First-principles data

Compound & Symmetry & Functional & Formation energy [eV per atom] \\
\hline
In4As3Sb & P3m1, #156 & PET-OMat-S (machine-learned potential) & -0.18 \\